Simulation summary

Q: What does r2SCAN+rVV10 give for SiMe2(NMe2)2 adsorbed on amorphous HfO2 with 6.7 F per nm² (coverage 0.84 per nm², intact) (remark: one small patch, and a learned potential made the glass; the surface is metastable, as it has a lower form)?
A: The surface preparation energy (distortion to the adsorption geometry) is 0.60 eV, the deformation energy of the adsorbate is 0.72 eV, the interaction energy between the distorted adsorbate and distorted surface is -3.32 eV and the nonlocal correlation contribution to the adsorption energy (dispersion) is -0.79 eV.

Q: What does r2SCAN+rVV10 give for MoO2Cl2 adsorbed on fluorinated monoclinic ZrO2(001) with 7.5 bridging F per nm² (coverage 0.93 per nm², intact)?
A: The surface preparation energy (distortion to the adsorption geometry) is 1.29 eV, the deformation energy of the adsorbate is 2.00 eV, the interaction energy between the distorted adsorbate and distorted surface is -5.35 eV, the nonlocal correlation contribution to the adsorption energy (dispersion) is -0.49 eV, the ZPE change on adsorption is 0.04 eV and the maximum adsorbate vibrational wavenumber (harmonic approximation) is 1043 cm^-1.

Q: What does r2SCAN+rVV10 give for Hf(NEtMe)4 adsorbed on hydroxylated β-Ga2O3(010), with 5.8 terminal OH and 5.8 bridging OH per nm² (coverage 0.49 per nm², intact) (remark: at best metastable, as a reacted form is lower in r2SCAN+rVV10)?
A: The surface preparation energy (distortion to the adsorption geometry) is 1.31 eV, the deformation energy of the adsorbate is 1.76 eV, the interaction energy between the distorted adsorbate and distorted surface is -4.55 eV and the nonlocal correlation contribution to the adsorption energy (dispersion) is -1.11 eV.